{"formula": "HfNb3O6", "sg": "R-3", "xc": "r2SCAN", "ΔEf [eV atom⁻¹]": -2.97}
{"formula": "Ga2Hf2O7", "sg": "C2/m", "xc": "MACE-MPA-0 (machine-learned potential)", "ΔEf [eV atom⁻¹]": -2.75}
{"formula": "V2MoSe4Te2", "sg": "P-6m2", "xc": "mBEEF", "remark": "doubtful: it includes the strain energy of another functional's geometry", "ΔEf [eV atom⁻¹]": -0.56}
{"formula": "Ru4Si3Ge3", "sg": "C222", "xc": "PET-OMat-S+D3(BJ) (machine-learned potential)", "ΔEf [eV atom⁻¹]": -0.48}
{"formula": "Mg2AgAu3Hg10", "sg": "Cm", "xc": "r2SCAN", "ΔEf [eV atom⁻¹]": -0.06}
{"formula": "HgPbTe2", "sg": "P-4m2", "xc": "MACE-MPA-0 (machine-learned potential)", "ΔEf [eV atom⁻¹]": -0.19}
{"formula": "La2NiLiGe4", "sg": "Amm2", "xc": "PBEsol", "ΔEf [eV atom⁻¹]": -0.76}
{"formula": "Rh3Sn4", "sg": "R-3m", "xc": "r2SCAN", "ΔEf [eV atom⁻¹]": -0.33}